Computed values

## (112) Hf2ON2 surface [I4/mmm, tetragonal], outermost layer Hf, subsurface ON2, from the bulk band edges
HSE results
ionisation energy: 3.17 eV